Simulation summary

crystal  symmetry  case  functional  remark  result
YOF  -  P migration by the interstitial mechanism, rhombohedral, charge -1  RPA+ on HSE06's orbitals  this method missed its lab check  migration energy for three-dimensional diffusion 1.19 eV
LiMg2RuH7  P63/mmc  (10-11) surface, ending in MgH3 (out of LiMgH3) over H (out of MgH2), Ru, MgH (out of MgH2) and LiMgH3, from the bulk band edges  r²SCAN  -  electron affinity χ 2.2 eV
ordered AgTe₀.₅S₁.₅  Cc  Ag vacancy defect, site 4a: 0.0 0.28 0.46  HSE  further charges may be stable  (+1/−1) thermodynamic transition level above the valence band edge 0.16 eV; (+1/−1) thermodynamic transition level below the conduction band edge 2.11 eV
La₂SiO₅  C2/c  neutral O vacancy defect, 8f position, fractional coordinates 0.21, 0.13, 0.66, oxygen-rich environment  r²SCAN  -  defect formation energy without geometry optimisation 6.38 eV; change in net magnetic moment 0.0 Bohr magnetons
NdOCl  P4/nmm  antisite Cl on the O sublattice  r2SCAN with HSE06 band edges  further charges may be stable; 4f levels left out  (+1/0) thermodynamic transition level above the valence band edge 5.47 eV; (+1/0) thermodynamic transition level below the conduction band edge 0.60 eV
TlSbP₂S₆  P2₁  O dopant on a S site, site 2a: 0.33 0.42 0.0  r2SCAN+rVV10 with HSE06 band edges  further charges may be stable  no. of unpaired e⁻ (charge +1) 1; no. of unpaired e⁻ (charge 0) 0.00
BaAl  P6₃/mmc  -  r2SCAN+rVV10  -  computed band gap Eg 0.0 eV
tetragonal Cu₃AsS₄  -  N dopant on a S site, under the most favorable growth conditions for the defect  r2SCAN with HSE06 band edges  further charges may be stable  formation energy in the -1 charge state with the Fermi level at the valence band maximum 3.47 eV
Zn₀.₇₅Mg₀.₂₅TiO₃  R-3  chemically disordered alloy  HSE  -  energy gap Eg from the VBM to the CB valley at k ≈ (0.13, 0.11, 0.35) 5.07 eV
Heusler Pd2MnAl  Fm-3m  (100) surface, ending in 2 Pd over MnAl and, on the other side, ending in MnAl over 2 Pd  r²SCAN  -  avg. surface energy γs 1.85 J m-2; average of the principal surface stresses (mean of both faces, tension positive) 2.6 N/m
ZnAlAsSe  R3m  Al vacancy  r2SCAN with HSE06 band edges  -  no. of unpaired e⁻ (charge +3) 0.00; no. of unpaired e⁻ (charge +1) 0.00; no. of unpaired e⁻ (charge 0) 3; no. of unpaired e⁻ (charge -1) 2; no. of unpaired e⁻ (charge -2) 1; no. of unpaired e⁻ (charge -3) 0.00
alpha-BaSn(PO₄)₂  -  (100) face, outermost layer O, subsurface O, from the bulk band edges  r²SCAN  -  electron affinity χ 4.3 eV
Y₃ONS₂  C2/m  P dopant on a S site, Wyckoff position 4i (0.36, 0, 0.53)  r2SCAN with HSE06 band edges  -  luminescence band width at 300 K for capture of an electron by the defect with charge 0 0.42 eV
ScTiO₃  R-3  (0001) face, outermost layer Sc, subsurface 3 O  r2SCAN+U  -  local moment on the titanium atoms nearest the surface 0.52 Bohr magnetons
InGaZnO4  P2/m  Li on Zn's site next to Sn on Ga's site, an ordered alloy  r²SCAN  -  binding energy Eb (Li_Zn⁻¹ + Sn_Ga⁺¹ ⇌ (Li_Zn-Sn_Ga)⁰, positive = bound) 0.48 eV
YCuTeS  P2₁/c  antisite Y on the Cu sublattice, under the most favorable growth conditions for the defect  r2SCAN with HSE06 band edges  further charges may be stable  formation energy with the Fermi level at midgap 2.47 eV
monoclinic HfO₂  P2₁/c  pair made of a La dopant on a Hf site and a W dopant on a Hf site  HSE  some electrons of La_Hf–W_Hf(-4) may be the host's own  (−2/−4) thermodynamic transition level above the valence band edge 5.54 eV; (−2/−4) thermodynamic transition level below the conduction band edge 0.14 eV
zincblende ZnSe  -  Cu dopant on a Zn site  HSE  further charges may be stable  ZPL position for electron capture by a center of charge 0 1.70 eV; lattice relaxation energy for electron capture by the 0 charge state 0.19 eV; average phonon energy for electron capture in charge state 0 25 meV; HR factor S, lower limit (e⁻ capture, charge state 0) 7.5; classical barrier for nonradiative electron capture in the 0 charge state 3.06 eV; PL peak position for radiative electron capture by the 0 charge state 1.51 eV
Ca₂B₂O₅  P2₁/c  (10-3) face, outermost layer O (out of CaBO₄), subsurface CaBO₃ (out of CaBO₄) and CaBO, from the bulk band edges  r²SCAN  -  ionisation energy 6.0 eV
ordered In₀.₂₅Al₀.₇₅N  Cm  Si dopant on an Al site, site 2a: 0.5 0 0.5  r2SCAN with HSE06 band edges  -  (+1/0) thermodynamic transition level above the valence band edge 3.46 eV; (+1/0) thermodynamic transition level below the conduction band edge 0.04 eV
alpha-Al₂O₃  R-3c  Al vacancy defect  PBE0  v_Al(+2) can rearrange into a lower defect; the host may rearrange around v_Al(+2); the host may rearrange around v_Al(+1); v_Al can rearrange into a lower defect  (+2/+1) thermodynamic transition level above the valence band edge 1.10 eV
Ca₄MgSi₂N₆  Fddd  N vacancy defect, 16f (0.12, 0.49, 0.12)  r2SCAN with HSE06 band edges  -  luminescence band width at 300 K for capture of a hole by the defect with charge 0 0.58 eV
Nb4FeSi  P4/mcc  (001) surface, ending in half a plane of FeSi over 4 Nb  r²SCAN  -  local moment on the iron atoms nearest the surface 2.74 Bohr magnetons
NiPtS₄  C2/m  -  r2SCAN+rVV10  -  monolayer electron affinity χ 5.56 eV; geometric thickness of one layer (without vdW radii) 2.49 angstrom; repeat distance per layer in the bulk 5.01 angstrom; d_min (interlayer, atom to atom) 3.22 angstrom